Calculated properties

PdCuZnAl (P4mm), neutral Cu vacancy, 32-atom cell by HISS => density of states N(E) averaged over approximately E_F ± 0.4 eV 0.218 states/eV per atom
antiperovskite La3InN by r²SCAN => density of states N(E) averaged over approximately E_F ± 0.4 eV 0.494 states/eV per atom
hexagonal Co3Si (P6_3/mmc) by HSE => density of states N(E) averaged over approximately E_F ± 0.4 eV 0.502 states/eV per atom
tetragonal PtPd2Cu9 (P4/mmm), neutral missing platinum atom (VPt), cell size N_atoms = 48 by r²SCAN => density of states N(E) averaged over approximately E_F ± 0.4 eV 0.355 states/eV per atom